## clean (110) surface of molybdenum, surface Mo atom (bonded to 10 Mo, and to Se of the adsorbate; 0.1 Å above the adsorbate-free surface's top heavy atom; one of 2 alike) beside intact adsorbed H2Se, areal coverage of 0.89 per square nanometer
RPBE ΔSCF on r2SCAN+rVV10 geometries results
remark: its lab check passed, but had no case like this; at best metastable, as a reacted form is lower
Mo 3d5/2 BE (vs. EF, one-point calibration to experiment): 227.70 eV
Mo 3d5/2 chemical shift referenced to the substrate's own Mo 3d5/2 line: -0.20 eV